trigonal SnZnPbS3 [#156]; PBEsol; density of states N(E) averaged over approximately E_F ± 0.2 eV: 0.058 states/eV per atom
cubic ZnRhTi2 [#225], lattice fixed to that of Sc2RhZn; PBEsol; density of states N(E) averaged over approximately E_F ± 0.2 eV: 1.294 states/eV per atom; average band velocity magnitude at E_F: 2.138 10⁵ m/s
orthorhombic Sn2CuAu2Ni [#71], at 8 GPa; LDA; density of states N(E) averaged over approximately E_F ± 0.2 eV: 0.399 states/eV per atom
BAl3N2P2 [P3m1]; MS0; density of states N(E) averaged over approximately E_F ± 0.2 eV: 0.077 states/eV per atom
tetragonal InCu2Au [#123]; LDA; density of states N(E) averaged over approximately E_F ± 0.2 eV: 0.267 states/eV per atom; average band velocity magnitude at E_F: 11.41 10⁵ m/s
1T-ZrTe2 [P-3m1], +2% uniaxial strain along [11-20]; LDA (VWN); density of states N(E) averaged over approximately E_F ± 0.2 eV: 0.312 states/eV per atom; average band velocity magnitude at E_F: 4.184 10⁵ m/s
tetragonal Ga2IrRhBa [#119]; SG4; density of states N(E) averaged over approximately E_F ± 0.2 eV: 0.317 states/eV per atom; G_Hill: 43.20 GPa; Young's modulus E in the Hill approximation: 109.7 GPa; elastic stiffness coefficient c11: 158.9 GPa; elastic stiffness coefficient c12: 61.16 GPa; elastic stiffness coefficient c13: 52.36 GPa
CaNiN [P42/mmc]; r2SCAN+rVV10; density of states N(E) averaged over approximately E_F ± 0.2 eV: 0.444 states/eV per atom; isotropically averaged Drude plasma energy: 4.071 eV; Drude ħω_p (ab-plane component): 4.951 eV; Drude plasma energy ħω_p along the c axis: 0.833 eV; direction-averaged ρλ: 13.95 10⁻¹⁶ Ω m²; basal-plane ρλ: 9.431 10⁻¹⁶ Ω m²
tetragonal V3HfP2 [#107], (110) plane strained biaxially by -0.75%; r2SCAN+SOC; density of states N(E) averaged over approximately E_F ± 0.2 eV: 0.705 states/eV per atom; ΔE vs. the undeformed cell: 2.312 meV/atom; mean in-plane normal stress in the tension-positive convention: -3.637 GPa
monoclinic MoSSe [#11], lattice fixed to that of ZrSSe; r2SCAN+SOC; density of states N(E) averaged over approximately E_F ± 0.2 eV: 0.623 states/eV per atom
ThCr2Si2-type Ni2LaAs2, (001) plane strained biaxially by -0.75%; r2SCAN-L; density of states N(E) averaged over approximately E_F ± 0.2 eV: 0.569 states/eV per atom
trigonal VSi2C3 [#156]; r²SCAN; density of states N(E) averaged over approximately E_F ± 0.2 eV: 0.205 states/eV per atom; spin polarization near the Fermi level: 61.87 %; maximum site-projected spin moment: 0.767 Bohr magnetons
hcp Au [#194]; r²SCAN; density of states N(E) averaged over approximately E_F ± 0.2 eV: 0.278 states/eV per atom; average band velocity magnitude at E_F: 14.00 10⁵ m/s
orthorhombic RhYC2 [#38], uniaxial strain ε = +1% along [010]; r²SCAN; density of states N(E) averaged over approximately E_F ± 0.2 eV: 0.185 states/eV per atom; ΔE vs. the undeformed cell: 0.869 meV/atom; uniaxial stress σ (positive in tension): 2.075 GPa
rhombohedral GaHgSSe [#160]; vdW-DF-cx; density of states N(E) averaged over approximately E_F ± 0.2 eV: 0.563 states/eV per atom
orthorhombic ZnNiLu2 [#38]; HSE06; density of states N(E) averaged over approximately E_F ± 0.2 eV: 0.610 states/eV per atom; average band velocity magnitude at E_F: 4.155 10⁵ m/s
2H-Ag, (11-20) plane strained biaxially by +2%; TPSS; density of states N(E) averaged over approximately E_F ± 0.2 eV: 0.281 states/eV per atom; average band velocity magnitude at E_F: 13.66 10⁵ m/s
Sc4AuIn3 [P4/mmm]; r²SCAN; density of states N(E) averaged over approximately E_F ± 0.2 eV: 0.771 states/eV per atom
orthorhombic CuNi2Mg3 [#65]; HSE06 (remark: doubtful); density of states N(E) averaged over approximately E_F ± 0.2 eV: 0.344 states/eV per atom
rhombohedral AlGeSb [#166], lattice fixed to that of GaGeSb; SG4; density of states N(E) averaged over approximately E_F ± 0.2 eV: 0.112 states/eV per atom
tetragonal NbZrSi2As2 [#99], lattice fixed to that of TiNbSi2As2; r2SCAN+SOC; density of states N(E) averaged over approximately E_F ± 0.2 eV: 0.248 states/eV per atom
trigonal MoTlLiF6 [#149]; r²SCAN; density of states N(E) averaged over approximately E_F ± 0.2 eV: 0.606 states/eV per atom; spin polarization near the Fermi level: 100 %; maximum site-projected spin moment: 1.300 Bohr magnetons
rhombohedral In2Pd [#166]; HSE06; density of states N(E) averaged over approximately E_F ± 0.2 eV: 0.322 states/eV per atom; average band velocity magnitude at E_F: 10.45 10⁵ m/s
GaBNSb [Pmc21]; BEEF-vdW; density of states N(E) averaged over approximately E_F ± 0.2 eV: 0.191 states/eV per atom